Computed values

compound  system  method  remark  lower limit of log10 of the uptake rate on TiN(100) over that on SiO2 (250 °C)  lower limit of log10 of the uptake rate on TiN(100) over that on SiO2 (350 °C)  upper limit of log10 of the uptake rate on TiN(100) over that on SiO2 (250 °C)  upper limit of log10 of the uptake rate on TiN(100) over that on SiO2 (350 °C)
bare TiN(100) versus amorphous SiO2 with 4.1 OH per nm²  initial uptake of (1-ethyl-1,4-cyclohexadiene)(ethylbenzene)ruthenium after the inhibitor butanethiol (100 Pa; a full layer wherever it stays), precursor at 10 Pa  transition-state theory on optB88-vdW//r2SCAN+rVV10 (no better than guessing on published processes)  r2SCAN+rVV10 missed its lab check on sticking probabilities; first steps on ideal surfaces, not a film's selectivity; one patch of a glass that a learned potential made; the limits are for a further step that takes 1 s or no time; the reference surface relaxed to a lower form; the slab has a lower form; this approach missed its lab check on selectivity; uptake on SiO2 is rough; uptake on TiN(100) may be too low  -62.8  -53.5  -58.2  -47.7